DFT results

With DFT-PBEsol, we obtain for SnSi2Ge3 (I-4m2) (+1.5% biaxial strain in the (001) plane) a lowest optical phonon frequency at Γ (imaginary shown as negative) of 64.14 1/cm.

With optB88-vdW, we obtain for CaLaTi2O6 (Fm-3m) a density of electronic states g(E) within roughly 0.2 eV on either side of the Fermi level of 0.271 states/eV per atom.

Calculations on ScHf2TaO8 (I-4) ((001) in-plane biaxial strain of +2%) with DFT-PBEsol yield an average volume per atom of 11.1 Å3/atom.

With SevenNet-0 (machine-learned potential), we obtain for Al4PAs3 (Cm) a formation enthalpy of -0.53 eV/atom.

With DFT (r2SCAN), we obtain for Ti2Si3C5 (R3m) (lattice fixed to that of Sn2Si3C5) a density of electronic states g(E) within roughly 0.2 eV on either side of the Fermi level of 0.353 states/eV per atom.

Calculations on GaAlP2 (Pmc2_1) (sheared by +2.25% between the [010] and [001] axes) with GFN1-xTB (tight binding) yield a strain energy of 0.991 meV/atom and a τ_shear of 0.678 GPa.

Calculations on InAsO4 (P3121) with DFT-PBEsol (remark: doubtful) yield a m_h* (harmonic average over directions) of 5.369 m_0.

With DFT-PBE, we obtain for In6Ga2Te7S (Amm2) (uniaxial strain ε = -1% along [100]) a strain energy of 0.519 meV/atom and a uniaxial tensile stress (negative in compression) of -0.490 GPa.

With HSE06@PBE, we obtain for GaBS2 (P-6m2) (-1.2% biaxial strain in the (0001) plane) a calculated VBM–CBM gap of 2.00 eV.

With PET-OMAD-S (machine-learned potential), we obtain for Sn2NCl (R-3m) a bulk modulus B of 60 GPa.

Calculations on Nb2VN3 (P-6m2) with DFT (LDA) yield a density of electronic states g(E) within roughly 0.2 eV on either side of the Fermi level of 0.150 states/eV per atom.

Calculations on HfTiCl8 (P2) with PBE+D3(BJ) yield a lattice parameter a of 6.062 Å, a cell parameter along the b axis of 7.342 Å, a c-axis lattice parameter of 6.233 Å, a D_calc of 3.208 g/cm3, an average nearest-neighbour interatomic distance of 2.320 Å and an angle between the a and c axes of the conventional cell of 107.9 deg.